{"formula": "Co₂MnAs", "sg": "Fm3̄m", "xc": "r²SCAN", "saturation magnetization [T]": 1.48, "spin polarisation at the Fermi level [%]": 100}